{"formula": "monoclinic RbSbSe2", "sg": "C2/c, no. 15", "xc": "r2SCANh", "net magnetization [μB per atom]": 0.0}
{"formula": "tetragonal Ta2V3Si3", "sg": "I4cm, no. 108", "xc": "r²SCAN", "net magnetization [μB per atom]": 0.0}
{"formula": "Pr12Ni6Ga", "sg": "Im-3", "xc": "r²SCAN", "remark": "4f moments left out", "net magnetization [μB per atom]": 0.0}
{"formula": "BiSc6O12", "sg": "R-3", "xc": "r²SCAN", "remark": "the magnetic order is undecided", "net magnetization [μB per atom]": 0.1}
{"formula": "orthorhombic Mg32Pt16AlSn15", "sg": "Fmm2, no. 42", "xc": "MS2", "net magnetization [μB per atom]": 0.0}
{"formula": "orthorhombic CsAuTe", "sg": "Pmma, no. 51", "xc": "r²SCAN", "net magnetization [μB per atom]": 0.0}
{"formula": "triclinic Lu17Al6TcO36", "sg": "P1, no. 1", "xc": "PBE0", "remark": "the magnetic order is undecided", "net magnetization [μB per atom]": 0.0}
{"formula": "trigonal Ba8Bi15TaO48", "sg": "P312, no. 149", "xc": "r²SCAN", "net magnetization [μB per atom]": 0.0}
{"formula": "Ag7Sn", "sg": "P-6m2", "xc": "r2SCAN+rVV10", "net magnetization [μB per atom]": 0.0}
{"formula": "monoclinic NaBiO2", "sg": "C2/c, no. 15", "xc": "r2SCAN+rVV10", "net magnetization [μB per atom]": 0.0}
{"formula": "monoclinic Ca8Y7Bi8TiSe32", "sg": "C2/m, no. 12", "xc": "HSEsol", "remark": "the magnetic order is undecided", "net magnetization [μB per atom]": 0.0}
{"formula": "tetragonal HfZr9In2", "sg": "P4/mmm, no. 123", "xc": "r2SCAN+rVV10", "net magnetization [μB per atom]": 0.0}